| Crystal | Symmetry | System | Functional | Remark | Result |
|---|---|---|---|---|---|
| hexagonal SiO2 | P6422, hexagonal | +1.2% uniaxial strain along [1-100] | PBE | - | mean transverse strain -0.391 % |
| orthorhombic Ta2VC3 | Immm, orthorhombic | +1.5% biaxial strain in the (100) plane | SCAN | - | density of states within about 0.2 eV of the Fermi level 0.408 states/eV per atom |
| tetragonal Cs5Cl4I | P4/mmm, tetragonal | - | GW (G0W0 from PBE) | - | calculated smallest direct gap 6.320 eV |
| monoclinic B3SbP2 | Cc, monoclinic | - | PBE | - | electron effective mass 0.30 electron masses |
| Co2NiIn | I4/mmm | - | PET-OMat-S (machine-learned potential) | - | lowest optical phonon at the zone centre (negative if imaginary) 130.7 cm⁻¹ |
| Hf2VN3 | P-3m1 | +2.4% biaxial strain in the (11-20) plane | r2SCAN | - | lattice constant a 3.186 Å; lattice constant c 15.27 Å; density 11.40 g/cm³; mean distance to the nearest neighbour 2.173 Å; shortest distance from V to its first shell of neighbours 2.027 Å; strain normal to the (11-20) plane -2.155 % |
| monoclinic NaMn2PbF9 | C2/c, monoclinic | - | PBE+U | - | lattice constant a 7.152 Å; lattice constant b 13.24 Å; lattice constant c 7.793 Å; β of the conventional cell 92.00 ° |
| monoclinic GeSi3C3Sn | C2, monoclinic | - | PBEsol0 | doubtful: the k-points may have missed a band edge, or a crossing of bands | calculated band gap 1.53 eV |
| monoclinic Li2HfWO6 | C2, monoclinic | - | CHGNet 0.3.0 (machine-learned potential) | without LO-TO splitting | highest zone-center phonon 743 cm⁻¹ |
| rhombohedral Au4InAg | R3, rhombohedral | - | PBEsol | - | volume 17.6 Å³ per atom |
| trigonal In4Se3S | P3m1, trigonal | - | MACE-MPA-0+D3(BJ) (machine-learned potential) | - | formation energy -0.53 eV per atom |
| trigonal Sc2AlN3 | P-3m1, trigonal | - | PET-OMat-S+D3(BJ) (machine-learned potential) | - | volume 10.2 Å³ per atom |